Formula  Theory  Dipole moment [D]  HOMO energy [eV]  Computed HOMO-LUMO gap [eV]  Zero-point energy [kJ/mol]  Standard entropy at 298 K [J/(mol K)]  Harmonic wavenumber of the strongest infrared band [cm-1]
gaseous Ru(CO)4(N2)  PBE0-D3(BJ)  1.09  -6.94  5.18  107.9  451  2093